| crystal | space group | case | method | remark | result |
|---|---|---|---|---|---|
| trigonal Pt2 Se4 Te2 Zr1 | P3m1 | tantalum on the zirconium site, 1 in 4 | r2SCAN+D3(BJ) | - | N(E) within ~0.4 eV of E<sub>F</sub> 0.277 states/eV per atom |
| CoNi2Cu2Al5 | P4mm | In substituting for Al (next to 6 Al, 4 Co and 4 Cu), 1 in 20 | DFT (r2SCAN) | - | N(E) within ~0.4 eV of E<sub>F</sub> 0.309 states/eV per atom; spin polarization around the Fermi energy -1.62 %; largest on-site spin moment 0.839 μ_B |
| MgHg3Te4 | Pmn21 | neutral Te vacancy (site 3 of 3), 32-atom cell, from the pure elements | LAK | doubtful: it includes the strain energy of another functional's geometry | formation energy 0.8 eV |
| monoclinic Cl1 Eu1 O3 Ti1 | C2/m | - | hybrid DFT (HSE06) | doubtful: it includes the strain energy of another functional's geometry | formation enthalpy -3.0 eV per atom |
| tetragonal Al4 Ca2 Cu1 Pt3 | P-4m2 | neutral vacancy on the aluminum sublattice (site 1 of 3), 30-atom cell, from the pure elements | MACE-MPA-0 (machine-learned potential) | - | formation energy 2.1 eV |
| WRh6Sn | P4/mmm | neutral Rh vacancy (next to 8 Rh and 4 Sn), 32-atom cell, from the pure elements | DFT (PBEsol) | - | formation energy 1.4 eV |
| I2 O1 Ta1 | - | neutral vacancy on the iodine sublattice (site 1 of 2) in a sheet, 32-atom cell, from the pure elements | DFT (r2SCAN) | - | formation energy 2.8 eV |
| Hf2MoN3 | P-6m2 | neutral N interstitial, 48-atom cell, from the pure elements | PET-OMat-S (machine-learned potential) | - | formation energy 2.1 eV |
| CsFeS2O8 | P-3 | - | PET-OMat-S (machine-learned potential) | not the ground state | c<sub>44</sub> 18.29 GPa; Hill-averaged Poisson ratio 0.177 |
| Mg3SiGe | Pmc21 | - | DFT (r2SCAN) | - | N(E) within ~0.4 eV of E<sub>F</sub> 0.266 states/eV per atom; Mg<sub>3</sub>Si<sub>2</sub>–Mg<sub>3</sub>Ge<sub>2</sub> mixing energy (P4/mbm endmembers as reference) 2.941 meV/atom |
| LiTl2GaF6 | P-3m1 | neutral Tl vacancy, 30-atom cell | GW (G0W0@r2SCAN) | - | computed maximum gap around the Fermi energy 3.796 eV; computed occupied-unoccupied gap 3.270 eV |
| tetragonal C2 Nb1 Ti1 | P4/mmm | - | PET-MAD-S 1.6 (machine-learned potential) | - | V/N 11 Å^3/atom |